{"formula": "WSSe", "case": "two-dimensional structure", "xc": "DFT (PBE)", "remark": "doubtful", "electron affinity [eV]": 4.06}
{"formula": "W2S3Se", "case": "sheet, +1% uniaxial strain along a shortest lattice vector", "xc": "DFT (r2SCAN)", "remark": "doubtful", "electron affinity [eV]": 3.59}
{"formula": "platinum disulfide", "case": "two-dimensional structure", "xc": "r2SCAN+SOC", "electron affinity [eV]": 4.58}
{"formula": "mercury cadmium chloride (HgCdCl4)", "case": "two-dimensional structure", "xc": "DFT (PBEsol)", "electron affinity [eV]": 4.83}
{"formula": "In2SbCl", "case": "two-dimensional structure", "xc": "vdW-DF-C09", "remark": "doubtful", "electron affinity [eV]": 3.52}
{"formula": "tellurium dioxide", "case": "two-dimensional structure", "xc": "PBEsol+SOC", "electron affinity [eV]": 3.69}
{"formula": "WMo2Re2S10", "case": "sheet, +2.4% biaxial strain in its plane", "xc": "AM05", "electron affinity [eV]": 4.36}
{"formula": "AgCrP2Se6", "case": "two-dimensional structure, in-plane uniaxial ε = +3.6%, ⊥ shortest lattice translation", "xc": "DFT (LDA)", "electron affinity [eV]": 4.70}
{"formula": "BiIn2SbTe6", "case": "two-dimensional structure", "xc": "SCAN", "electron affinity [eV]": 5.20}
{"formula": "tungsten disulfide", "case": "two-dimensional structure", "xc": "revPBE", "electron affinity [eV]": 3.88}
{"formula": "SnGeSb4Te8", "case": "two-dimensional structure, biaxial in-plane strain ε = +4%", "xc": "DFT (LDA)", "electron affinity [eV]": 4.96}
{"formula": "Ga2SeS", "case": "two-dimensional structure", "xc": "DFT (PBEsol)", "remark": "doubtful", "electron affinity [eV]": 3.68}
{"formula": "CaH2O2", "case": "two-dimensional structure, biaxial in-plane strain ε = +0.75%", "xc": "revPBE+D3(BJ)", "electron affinity [eV]": 1.14}
{"formula": "BiAsSe2Te", "case": "two-dimensional structure", "xc": "DFT (PBE)", "remark": "doubtful", "electron affinity [eV]": 4.96}
{"formula": "B3P2N", "case": "two-dimensional structure", "xc": "HSE06@PBE", "electron affinity [eV]": 3.12}
{"formula": "PbTiCl3I3", "case": "two-dimensional structure, biaxial in-plane strain ε = +1.6%", "xc": "PW91", "remark": "doubtful", "electron affinity [eV]": 4.81}